Simulation summary

Q: What does r2SCAN shifted to the HSE06 gap give for CsLa(SO₄)₂ (caesium lanthanum sulfate) (P3̄)?
A: The refractive index for 589 nm light polarised normal to the c axis is 1.54 and the real part of the refractive index for E ∥ c at 589 nm is 1.56.

Q: What does r2SCAN shifted to the HSE06 gap with spin–orbit coupling give for BiCu3Se3 (R-3)?
A: The refractive index for 589 nm light polarised normal to the c axis is 3.18 and the real part of the refractive index for E ∥ c at 589 nm is 4.03.

Q: What does r2SCAN shifted to the HSE06 gap with spin–orbit coupling give for FrLiPo (P4/nmm)?
A: The refractive index for 589 nm light polarised normal to the c axis is 2.66 and the real part of the refractive index for E ∥ c at 589 nm is 2.70.

Task: estimate the r2SCAN+rVV10 shifted to the HSE06 gap result for Rb₂KAgCl₄ (Cmcm).
Answer: refractive index along the a axis at 589 nm 1.65, n_b(589 nm) 1.64 and real part of the refractive index for E ∥ c at 589 nm 1.62

Q: What does r2SCAN shifted to the HSE06 gap give for LaBiO₂Se (P2₁/m)?
A: The n_b(589 nm) is 2.64, the refractive index along the a axis at 589 nm is 2.65 and the n(589 nm, E ⊥ ab) is 2.76.

Q: What does r2SCAN shifted to the HSE06 gap give for TlAgF₂ (Amm2)?
A: The refractive index along the a axis at 589 nm is 2.98, the n_b(589 nm) is 2.10 and the real part of the refractive index for E ∥ c at 589 nm is 2.36.

Q: What does r2SCAN+rVV10 shifted to the HSE06 gap give for NaSrTaS₄ (P2₁/m)?
A: The n (λ = 589 nm, E at 33° to a) is 2.36, the n_b(589 nm) is 2.38 and the n (λ = 589 nm, E at 51° to c) is 2.44.

Q: What does r2SCAN shifted to the HSE06 gap give for Na₂H₄Te₂O₇ (P1̄)?
A: The index of refraction at 33° to the b-axis for a wavelength of 589 nm is 1.69, the n (λ = 589 nm, E at 31° to a) is 1.78 and the n (λ = 589 nm, E at 26° to c) is 1.88.

Q: What does r2SCAN+rVV10 shifted to the HSE06 gap give for C₂H₄LiN₅O₆ (C2/c)?
A: The refractive index at 589 nm nearly normal to the ab plane is 1.46, the n_b(589 nm) is 1.94 and the n (λ = 589 nm, E at 5° to a) is 1.97.

Task: estimate the r2SCAN+rVV10 shifted to the HSE06 gap result for CdICl (P2₁/m).
Answer: n (λ = 589 nm, E at 24° to a) 2.08, n (λ = 589 nm, E at 29° to c) 2.11 and n_b(589 nm) 2.14

Task: estimate the r2SCAN shifted to the HSE06 gap result for Sr₂YAgS₄ (P2/m).
Answer: n (λ = 589 nm, E at 37° to a) 2.37, n_b(589 nm) 2.41 and n (λ = 589 nm, E at 18° to c) 2.44

Task: estimate the r2SCAN+rVV10 shifted to the HSE06 gap result for C13H13BrN2O2 (P21).
Answer: n (λ = 589 nm, E at 3° to c) 1.61, n_b(589 nm) 1.79 and n(589 nm) nearly ⊥ bc 1.83

Q: What does r2SCAN+rVV10 shifted to the HSE06 gap give for YH2Br (P-3m1)?
A: The refractive index for 589 nm light polarised normal to the c axis is 2.47 and the real part of the refractive index for E ∥ c at 589 nm is 2.22.

Q: What does r2SCAN+rVV10 shifted to the HSE06 gap give for NaLiIn₂Te₄ (I4̄)?
A: The refractive index for 589 nm light polarised normal to the c axis is 2.80 and the real part of the refractive index for E ∥ c at 589 nm is 2.86.

Q: What does r2SCAN+rVV10 shifted to the HSE06 gap give for BaInAs (P3m1)?
A: The refractive index for 589 nm light polarised normal to the c axis is 3.91 and the real part of the refractive index for E ∥ c at 589 nm is 3.31.

Q: What does r2SCAN+rVV10 shifted to the HSE06 gap give for C9H9ClCuN5 (P-1)?
A: The index of refraction at 40° to the b-axis for a wavelength of 589 nm is 1.58, the n (λ = 589 nm, E at 24° to a) is 1.92 and the n (λ = 589 nm, E at 43° to c) is 2.05.

Q: What does r2SCAN+rVV10 shifted to the HSE06 gap give for C₁₂H₉CoO₄ (C2/c)?
A: The n (λ = 589 nm, E at 15° to c) is 1.81, the n (λ = 589 nm, E at 19° to a) is 1.85 and the n_b(589 nm) is 1.97.

Q: What does r2SCAN shifted to the HSE06 gap give for RbAcTa₂O₇ (P4/mmm)?
A: The refractive index for 589 nm light polarised normal to the c axis is 1.95 and the real part of the refractive index for E ∥ c at 589 nm is 2.00.

Q: What does r2SCAN shifted to the HSE06 gap give for Li₄DyHo₃S₈ (R3̄m)?
A: The refractive index for 589 nm light polarised normal to the c axis is 2.48 and the real part of the refractive index for E ∥ c at 589 nm is 2.36.

Task: estimate the r2SCAN shifted to the HSE06 gap result for Cu₃PS₄ (copper(I) tetrathiophosphate) (I4̄2m).
Answer: refractive index for 589 nm light polarised normal to the c axis 3.16 and real part of the refractive index for E ∥ c at 589 nm 3.19

Task: estimate the r2SCAN shifted to the HSE06 gap result for Ge7Si9 (P1).
Answer: n (λ = 589 nm, E at 15° to c) 4.08, n (λ = 589 nm, E at 32° to a) 4.10 and index of refraction at 29° to the b-axis for a wavelength of 589 nm 4.10

Q: What does r2SCAN+rVV10 shifted to the HSE06 gap give for K₄HfSe₄ (P4₂/nmc)?
A: The refractive index for 589 nm light polarised normal to the c axis is 2.06 and the real part of the refractive index for E ∥ c at 589 nm is 2.07.

Q: What does r2SCAN shifted to the HSE06 gap give for Pb₃CuGe₅O₁₄ (C2/c)?
A: The n (λ = 589 nm, E at 23° to a) is 1.92, the n_b(589 nm) is 1.95 and the n (λ = 589 nm, E at 11° to c) is 1.96.

Q: What does r2SCAN+U shifted to the HSE06 gap give for RbMgTiF₆ (Imma)?
A: The refractive index along the a axis at 589 nm is 1.45, the n_b(589 nm) is 1.43 and the real part of the refractive index for E ∥ c at 589 nm is 1.44.

Q: What does r2SCAN+rVV10 shifted to the HSE06 gap give for La2AgInSe5 (Pnma)?
A: The refractive index along the a axis at 589 nm is 3.51, the n_b(589 nm) is 3.36 and the real part of the refractive index for E ∥ c at 589 nm is 3.33.

Q: What does r2SCAN shifted to the HSE06 gap give for CuInZrSe₃ (Cmcm)?
A: The refractive index along the a axis at 589 nm is 4.47, the n_b(589 nm) is 3.81 and the real part of the refractive index for E ∥ c at 589 nm is 4.88.

Q: What does r2SCAN shifted to the HSE06 gap with spin–orbit coupling give for KTl4I5 (Immm)?
A: The refractive index along the a axis at 589 nm is 2.53, the n_b(589 nm) is 2.59 and the real part of the refractive index for E ∥ c at 589 nm is 2.53.

Task: estimate the r2SCAN+rVV10 shifted to the HSE06 gap result for P₂Te₂S₉ (Cc).
Answer: n (λ = 589 nm, E at 32° to a) 3.45, n_b(589 nm) 3.79 and n (λ = 589 nm, E at 21° to c) 4.13

Task: estimate the r2SCAN+rVV10 shifted to the HSE06 gap result for K₂CaThSe₄ (P2/m).
Answer: n (λ = 589 nm, E at 33° to c) 2.25, n_b(589 nm) 2.40 and n (λ = 589 nm, E at 15° to a) 2.41

Q: What does r2SCAN shifted to the HSE06 gap give for K2ZrAs2O6 (P-3m1)?
A: The refractive index for 589 nm light polarised normal to the c axis is 1.88 and the real part of the refractive index for E ∥ c at 589 nm is 1.76.

Task: estimate the r2SCAN shifted to the HSE06 gap result for RaSrAl₄O₈ (Imm2).
Answer: refractive index along the a axis at 589 nm 1.69, n_b(589 nm) 1.70 and real part of the refractive index for E ∥ c at 589 nm 1.68

Task: estimate the r2SCAN shifted to the HSE06 gap result for suolunite (Ca₂Si₂O₅(OH)₂·H₂O).
Answer: refractive index along the a axis at 589 nm 1.62, n_b(589 nm) 1.63 and real part of the refractive index for E ∥ c at 589 nm 1.63
When it is measured, the refractive index is 1.623 (suolunite, at 589 nm, greatest principal value) and the refractive index is 1.62 (suolunite, at 589 nm, middle principal value).